According to HSE, a neutral zinc vacancy (site 8 of 8) in Zn₈S₃Te₅ (#6) (pure-element reservoirs, 32-atom supercell) (remark: doubtful: it includes the strain energy of another functional's geometry) has an E_f of 2.76 eV.

According to GGA-PBEsol, neutral interstitial lanthanum in lanthanum nickel germanide (LaNiGe) (#129) (pure-element reservoirs, 24-atom supercell) has an E_f of 2.24 eV.

At the r²SCAN level, a neutral nickel antisite on the iron site in Fe₂Ni₇ intermetallic (#162) (27-site supercell, μ_Ni at the Ni-rich limit) shows an E_f of -0.26 eV.

According to GGA-PBEsol, a neutral yttrium antisite on the magnesium site in magnesium lanthanum yttrium oxide (MgLa₂YO) (#123) (pure-element reservoirs, 40-atom supercell) has an E_f of 0.35 eV.

At the GGA-PBEsol level, a neutral Rh-on-Mn antisite in MnRhAs (P63mc) (36-atom cell, from the pure elements) shows an E_f of -0.38 eV.

According to SOGGA, a neutral In vacancy (11-fold site) in BaPt4In6 (P-6m2) (33-atom cell, from the pure elements) (remark: doubtful: it includes the strain energy of another functional's geometry) has an E_f of 2.29 eV.

At the GGA-PBEsol level, a neutral nickel antisite on the lanthanum site in NiLa₂GeO₆ (#12) (pure-element reservoirs, 30-atom supercell) (remark: not the ground state) shows an E_f of 8.23 eV.

According to r²SCAN+SOC, a neutral Cu-on-Hf antisite in HfCuAl2 (P4/mmm) (32-atom cell, from the pure elements) (remark: doubtful: it includes the strain energy of another functional's geometry) has an E_f of 2.14 eV.

At the GGA-PBEsol level, a neutral Ag interstitial in Y4Ag (I4/m) (25-atom cell, Ag-rich) shows an E_f of 0.82 eV.

At the GGA-PBEsol level, a neutral vanadium antisite on the tungsten site in ZrV₄W intermetallic (#216) (pure-element reservoirs, 24-atom supercell) shows an E_f of 0.72 eV.

According to HSE, a neutral Si interstitial in Au5SiSb (P4/mmm) (28-atom cell, from the pure elements) (remark: doubtful: it includes the strain energy of another functional's geometry) has an E_f of 2.37 eV.

At the GGA-PBEsol level, a neutral Hg vacancy (site 4 of 7) in CdHg7S3Te5 (P1) (32-atom cell, from the pure elements) shows an E_f of 1.64 eV.

At the LDA level, a neutral sulfur vacancy (site 5 of 5) in magnesium lead tin sulfide (Mg₂Pb₂SnS₅) (#160) (pure-element reservoirs, 30-atom supercell) (remark: doubtful: it includes the strain energy of another functional's geometry) shows an E_f of 2.87 eV.

According to HSE, a neutral S vacancy (site 4 of 4) in CsIn5S8 (C2/m) (28-atom cell, from the pure elements) has an E_f of 2.33 eV.

At the PET-OMAD-S (machine-learned potential) level, a neutral Zn-on-Te antisite (site 2 of 5) in Zn6SeTe5 (Pm) (24-atom cell, from the pure elements) shows an E_f of 3.27 eV.

At the SevenNet-0 (machine-learned potential) level, a neutral nickel vacancy in NiCuSn₂ intermetallic (#51) (pure-element reservoirs, 32-atom supercell) shows an E_f of 0.48 eV.